Simulation summary

Task: estimate the LAK on r2SCAN geometries result for an O atom (bonded to 2 Ga and 1 Zn; 3.72 Å from the defect) at interstitial H (charge -1; as a hydroxyl; nearest metals Zn at 2.4 Å, Ga at 2.4 Å, Ga at 2.4 Å, Ga at 2.5 Å and Ga at 2.7 Å) in a-In–Ga–Zn–O with cation ratio In:Ga:Zn = 1:4:1 (remark: such values missed their lab check; a learned potential made the glass; metals trap two of the electrons, and in HSE06 such forms are almost never as stable as charge +1; includes a lasting rearrangement of the glass).
Answer: ¹⁷O NMR quadrupolar coupling parameter C_Q 4.48 MHz

Q: What does LAK on r2SCAN geometries give for an O atom (bonded to 2 In and 1 Zn; 3.10 Å from the defect) at interstitial H (charge -1; as a hydroxyl; nearest metals Zn at 2.4 Å, In at 2.8 Å, In at 2.9 Å, In at 3.0 Å and In at 3.1 Å) in amorphous In-Zn-O with In:Zn = 2:1 (remark: such values missed their lab check; a learned potential made the glass; metals trap two of the electrons, and in HSE06 such forms are almost never as stable as charge +1)?
A: The ¹⁷O NMR quadrupolar coupling parameter C_Q is 3.14 MHz.

Task: estimate the LAK on r2SCAN geometries result for an O atom (bonded to 2 In, 1 Ga and 1 Zn; 2.97 Å from the defect) at an O vacancy holding one H (charge -1; as H on metal; the missing O was bonded to 2 In and 2 Zn; nearest metals In at 2.0 Å, Zn at 2.0 Å, In at 2.1 Å, Zn at 2.3 Å and Ga at 3.4 Å) in a-In–Ga–Zn–O with cation ratio In:Ga:Zn = 2:1:2 (remark: such values missed their lab check; a learned potential made the glass; it may ionize in a larger cell; metals trap two of the electrons, and in HSE06 such forms are almost never as stable as charge +1).
Answer: ¹⁷O NMR quadrupolar coupling parameter C_Q 1.63 MHz

Task: estimate the LAK on r2SCAN geometries result for an O atom (bonded to 1 In and 2 Zn; 2.73 Å from the defect) at interstitial H (charge -1; as a hydroxyl; nearest metals Zn at 2.5 Å, Zn at 2.5 Å, Zn at 2.5 Å, Zn at 2.8 Å and Ga at 3.2 Å) in a-In–Ga–Zn–O with cation ratio In:Ga:Zn = 1:1:4 (remark: such values missed their lab check; a learned potential made the glass; it may ionize in a larger cell; metals trap two of the electrons, and in HSE06 such forms are almost never as stable as charge +1).
Answer: ¹⁷O NMR quadrupolar coupling parameter C_Q 3.54 MHz